DFT results

PET-MAD (a learned potential, unrelaxed) gives indium replacing silicon at site 2 (surrounded by 2 Ge and 2 Si) in atomic layer 2 of sample 1 of an amorphous Ni0.50(Si,Ge)0.50 contact on Si0.5Ge0.5 an energy change on segregation from the bulk of -0.145 eV.
a tunnelling model on r2SCAN (VASP, relaxed) predicts that Ga for Si in plane 2 (site 2, with 2 Ge and 2 Si as neighbours) at a contact of amorphous Ti0.50(Si,Ge)0.50 on Si0.5Ge0.5, sample 3 has a log10(contact resistivity in ohm-cm²) of -9.16.
HSE06 (our DFT code, free layers: 2, k points: 12, layers: 4, vacuum ang: 18) gives oxygen on Au(111) an O adatom adsorption energy (1/4 ML) of 0.396 eV and an adsorption-induced work-function shift ΔΦ at θ = 1/4 ML of 0.73 eV.
PET-MAD (a learned potential) gives a Σ3(111) Mo GB with O inserted in cavity 2 a ΔE_seg per defect of -2.37 eV, a grain boundary energy (GBE) of -0.401 J/m2 and an excess volume of 0.387 Å.